Computed values

- (101) surface of α-cristobalite SiO2 at a coverage of 4.9 OCH3 nm⁻², reaction aniline → C6H6N(CH3)* + H* (in which the surface's O-C bond parts, with what it took from the surface in brackets), 1.63 nm² cell: ωB97M-V//r2SCAN+rVV10 (remark: not checked against measurements; a product has no bond to the surface, and might desorb) E(adsorbed products) − E(separated reactants) -1.08 eV